Simulation summary

At the r²SCAN level, Zr2Ni2Rh [P4/mbm] shows an electron occupation of the 4d subshell per zirconium atom of 3.1, a Zr 4d-band center vs. E_F (occupied states) of -2.51 eV, an electron occupation of the 3d subshell per nickel atom of 8.8, a Ni 3d-band center vs. E_F (occupied states) of -2.32 eV, an electron occupation of the 4d subshell per rhodium atom of 8.3 and a Rh 4d-band center vs. E_F (occupied states) of -2.29 eV. At the r2SCAN+U level, triclinic K2CuCoCl6 [P-1] shows an electron occupation of the 3p subshell per chlorine atom of 5.6 and a Cl 3p-band center vs. VBM (occupied states) of -1.82 eV.